First-principles data

compound	case	functional	remark	result
Q³ α-cristobalite SiO2(101) surface (4.9 SiOH nm⁻²)	band of the bend of OH bonded to Mg and Si (mixed with the Si-O stretch of OH bonded to Mg and Si; the lower in wavenumber of 2 such; one mode per cell) at the reacting site after the step Mg-O-H* + HfCl4 → Mg-O-HfCl3* + HCl (earlier: MgCp2 binds at O-H and loses Cp as CpH, then H2O replaces the grafted group's Cp with OH, releasing CpH), A_cell = 1.6 nm²	DFT-PBEsol	not checked against measurements; the product may have lower forms	out-of-plane IR intensity per cell 12 km/mol
a-InGaZnO4 with 6.9 surface OH sites per nm²	band of the O-H stretch of OH bonded to two Zn (one mode per cell) at the reacting site after the step O-H* + O-SiH2(NEt2)* → (O)2SiH2* + HNEt2 (earlier: SiH2(NEt2)2 binds at O-H and loses NEt2 as HNEt2), A_cell = 1.2 nm²	DFT-PBEsol	not checked against measurements; one small patch, and a learned potential made the glass; the product may have lower forms; rough, from few k-points	infrared intensity per cell, sum of the two in-plane polarizations 98 km/mol
β-Si3N4(0001) with 6.0 NH2 and 6.0 NH per nm²	band of the antisymmetric C-H stretch of CH3 bonded to N (mixed with the antisymmetric C-H stretch of CH3 bonded to C; the higher in wavenumber of 2 such; 2 modes per cell) at the reacting site after the step N-H* + Mo(NtBu)2(NMe2)2 → N-Mo(NtBu)2(NMe2)* + HNMe2, 1.5 nm² cell	DFT-PBEsol	not checked against measurements; the product may have lower forms	out-of-plane IR intensity per cell 1.0 km/mol
otherwise H-passivated (110) surface of Si	band of the Si-H stretch of SiH bonded to three Si (the higher in wavenumber of 2 such; 3 modes per cell) at the reacting site after the step GaCl3(g) → GaCl2* + Cl* (at two bonded surface atoms (bare Si and bare Si)), A_cell = 1.3 nm²	DFT-PBEsol	not checked against measurements; the product may have lower forms	out-of-plane IR intensity per cell 8.0 km/mol
α-Al2O3(1-102) (hydroxylated, terminal OH: 4.1 nm⁻², bridging OH: 4.1 nm⁻²)	band of the O-H stretch of OH bonded to Al and Hf (the higher in wavenumber of 2 such; one mode per cell) at the reacting site after the step O-H* + HfCl4 → O-HfCl3* + HCl, A_cell = 1.2 nm²	rev-vdW-DF2	not checked against measurements; the product may have lower forms	out-of-plane IR intensity per cell 5.6 km/mol
clean (110) surface of molybdenum	band of the C-H stretch of CH bonded to two C, Mo and Pt (mixed with the C-H stretch of CH bonded to two C and three Mo; one mode per cell) at the reacting site after the step Pt(MeCp)Me3 → Pt(MeCp)Me2* + Me*, A_cell = 1.1 nm²	DFT-PBEsol	not checked against measurements; other bonds also changed, which the equation doesn't show; the product may have lower forms	out-of-plane IR intensity per cell 1.0 km/mol
clean (0001) surface of ruthenium	band of the symmetric Ru-N stretch of N bonded to two C and two Ru (mixed with the Ru-C stretch of CH2 bonded to N and Ru; one mode per cell) at the reacting site after the step NMe2* → MeN=CH2* + H* (earlier: NMe2 is adsorbed alone), A_cell = 1.0 nm²	DFT-PBEsol	not checked against measurements; the product may have lower forms	out-of-plane IR intensity per cell 0.1 km/mol